DFT results

[PBE0-D3(BJ)] gaseous [LiCl]2: interatomic distance between the central lithium atom and the chlorine atom of the ligand = 2.192 Å, q(Li) of the central atom, IAO = 0.83 e, net Bader charge on the Li center = 0.90 e, M–M distance, where M is the central atom = 2.562 Å